DFT results

CdLuAsSe [P6_3mc, No. 186]
functional: DFT (r2SCAN)
r2SCAN high-frequency relative permittivity: 9.14

ZrAcO2N [Pna2_1, No. 33]
functional: DFT (r2SCAN)
r2SCAN high-frequency relative permittivity: 5.81

YCaLi3SiN4 [C2/m, No. 12]
functional: DFT (r2SCAN)
r2SCAN high-frequency relative permittivity: 5.25

PdHgO2 [P2_1/c, No. 14]
functional: DFT (r2SCAN)
r2SCAN high-frequency relative permittivity: 8.47